DFT results

rutile GeO2 in P42/mnm, F on O's site next to a vacancy of O; HSE06; association energy (energy released on pairing) for (F_{O}–v_{O})³⁺ formed from F_{O}¹⁺ + v_{O}²⁺: -0.48 eV; association energy (energy released on pairing) for (F_{O}–v_{O})¹⁺ formed from F_{O}¹⁺ + v_{O}⁰: 0.49 eV; association energy (energy released on pairing) for (F_{O}–v_{O})⁰ formed from F_{O}¹⁺ + v_{O}⁰ + e⁻: 0.57 eV
monoclinic Ba₂Bi₂O₅ in P2₁/c, Ni_{Bi} defect; HSE06; ZPL of the conduction-band-to-defect transition (initial charge state 0): 2.05 eV; reorganisation energy λ for electron capture by a centre of charge 0: 1.30 eV; average phonon energy for electron capture in charge state 0: 53 meV; lower bound to the Huang-Rhys S factor for electron capture at a centre in charge state 0: 24.4; classical energy barrier to non-radiative electron capture by the defect in charge state 0: 0.11 eV; luminescence band maximum for radiative capture of an electron by the defect with charge 0: 0.75 eV
tetragonal Li₈N₂Te in I4₁md, Te_{N} defect; HSE06 (remark: further charges may be stable); (1+/0) donor level above the valence band: 3.36 eV; (1+/0) donor level below the conduction band: 0.03 eV
triclinic V₄O₇(214) in P-1, top layer half a plane of O, then half a plane of O and V₄O₃; r2SCAN; average surface stress (fxx + fyy)/2 (positive in tension): 0.2 N/m
orthorhombic C₅H₃ClCuN₂O₂ in Pbcm; r2SCAN+rVV10; E_exf per unit area: 27.6 meV/Å^2; E_exfol/atom: 49 meV/atom; monolayer ionization energy: 4.27 eV; E_vac − E_CBM (monolayer): 3.70 eV
tetragonal TiCuSi₂(001) in P4/nmm, top layer 2 Cu, then Si; r2SCAN; work function: 4.75 eV
Cu$_2$MgSiTeSe$_3$ in Cm, dysprosium substituting for copper, in the growth limit that most favours this defect; r2SCAN with HSE06 band edges (remark: further charges may be stable); charge-state +2 formation energy (EF at the VB maximum): 1.46 eV; charge-state +1 formation energy (EF at the VB maximum): 2.62 eV; charge-state 0 formation energy (EF at the VB maximum): 3.75 eV
Ba2TaO4 in I4/mmm; r2SCAN+rVV10; E_exf per unit area: 33.8 meV/Å^2; E_exfol/atom: 76 meV/atom; density of states D(EF) of the free-standing layer: 0.26 per eV per atom; work function of the layer: 2.80 eV; monolayer total magnetic moment: 0.50 μB per formula unit
rhombohedral perovskite LaGaO₃, Oᵢ defect; r2SCAN with HSE06 band edges (remark: further charges may be stable); (0/2-) transition level above the valence band: 2.94 eV; (0/2-) transition level below the conduction band: 2.53 eV
LaMoAsO in P4/nmm, (001) surface, ending in La over 2 O; r2SCAN; work function: 3.50 eV
hexagonal La₃CuSiS₇(11-20) in P6₃, top layer half a plane of Cu₂Si₂S₂, then 2 S, from the bulk band edges; r2SCAN; electron affinity: 3.49 eV
Ti₃Al₀.₇₅In₀.₂₅C in Pm-3m, statistically disordered mixed crystal; r2SCAN; atomic volume: 14.6 Å3/atom